| crystal | space group | case | method | ionization potential [eV] |
|---|---|---|---|---|
| Ag2 Br1 Cl1 | Fmm2 | (010) face, 17.7 Å slab | PBEsol+D3(BJ) | 6.02 |